rhombohedral NdAl3(BO3)4, 300 K by r2SCAN -> lattice thermal conductivity κL in the a direction 10 W m-1 K-1, lattice thermal conductivity along [010] 10 W m-1 K-1, lattice part of the thermal conductivity along c 9.5 W m-1 K-1
Ba3Ho2Cu2PtO10 (C2/m), 600 K by r2SCAN -> phonon thermal conductivity 2.0 W m-1 K-1, kL (no isotope scattering) 2.0 W m-1 K-1, lattice thermal conductivity κL for 100 nm grains 1.7 W m-1 K-1, lattice heat diffusivity 0.74 mm²/s, isochoric volumetric heat capacity 2.76 MJ/(m³ K), specific-heat-weighted anharmonic phonon linewidth in percent of frequency 4.8